SevenNet-l3i5 (machine-learned potential) gives a neutral vacant cobalt site (Va_Co) in Co3NiSi8 in Pm-3m, no. 221 (24-atom cell, chemical potentials of the pure elements) a formation energy of 1.87 eV.
HSE03 predicts that Ge5Si in Imm2, no. 44 has a computed smallest valence-to-conduction band gap at the same k-point of 0.737 eV.
PBE predicts that germanium replacing silicon (Ge_Si) in Li2Si in R-3m, no. 166 (1 in every 8 substituted) has a density of states N(E) averaged over approximately E_F ± 0.4 eV of 0.182 states/eV per atom.
PBE gives a sheet of In2TeS an alloy formation energy referenced to the corresponding InS and InTe sheets of 4.995 meV/atom.
LDA gives BaSrTiSnO6 in Pmmm, no. 47 a mean atomic volume of 12.6 Å^3/atom.
PBE gives Ca3BAsO3 in P6_3/mmc, no. 194 an a-axis length of 5.114 Å and a lattice constant c of 12.18 Å.
LAK predicts that Al3P2As in Cm has a harmonic average of the effective mass of holes over crystal directions of 0.437 m_e.
PBE gives the (110) surface of Pb3Se2Te in I4/mmm (9.3 Å film) a computed VBM–CBM gap of 0.55 eV.
MACE-MPA-0 (machine-learned potential) predicts that HfZr3O4S2Te2 in P1, no. 1 has a shear modulus (VRH average) of 34.48 GPa, a VRH-averaged elastic modulus E of 93.95 GPa, a highest zone-center phonon frequency of the computed cell of 480.3 cm-1, an energy relative to the composition-weighted average of Zr2O2STe and Hf2O2STe in their P21 forms of -3.183 meV/atom, a ν_VRH of 0.363 and a polycrystalline P-wave velocity of 4.824 km s⁻¹.
PET-OMAD-S (machine-learned potential) gives the (11-20) surface of B2NP in R3m (8.7 Å film) an E_surf of 0.71 J/m².
LDA gives a (1 1 0) slab of MnPtSb in F-43m, no. 216 (t_film = 4.4 Å) a workfunction of 4.57 eV.
PBEsol predicts that Na11MgAg4O8 in C2, no. 5 has an a-axis length of 8.009 Å, a unit cell dimension b of 10.87 Å and a lattice constant c of 8.029 Å.
PBE+D3(BJ) gives BiTeCl in P63mc a mean atomic volume of 32.4 Å^3/atom.
CHGNet 0.3.0 (machine-learned potential) gives a (0 1 0) slab of WMo in Cmmm, no. 65 (t_film = 8.9 Å) an E_surf of 2.08 J/m².
optB88-vdW predicts that a two-dimensional structure of ZnAl2P2I2 has an in-plane ⟨Y_2D⟩ of 21.43 N/m.
PBEsol gives Ti3NbLi4 in Im-3m, no. 229 a net spin moment of 0.06 μB per atom.